Calculated properties

[r2SCAN+rVV10] (110)-oriented AuNb4P2S20 surface in #15, S termination above 3 S, Au2P (out of Au2P2), S (out of 3 S) and S and, on the other side, 2 S (out of 3 S) termination above P (out of Au2P2) and S: average surface energy = 0.33 J/m², directionally averaged mean tensile surface stress f = 0.2 N/m
[r²SCAN] (111)-oriented C15 CaPt2 surface in #227, Pt termination above Ca and, on the other side, Ca termination above 3 Pt: average surface energy = 1.46 J/m², directionally averaged mean tensile surface stress f = 2.6 N/m
[r²SCAN] CaNiZnSi2 in I-4m2, (001) surface, ending in half a plane of Ca over Si: average surface energy = 1.55 J/m², directionally averaged mean tensile surface stress f = 0.6 N/m
[r2SCAN+rVV10] AgCoTe4 in C2/m, (20-1) surface, ending in Te over Ag and, on the other side, ending in Te over Co: average surface energy = 0.66 J/m², directionally averaged mean tensile surface stress f = 1.1 N/m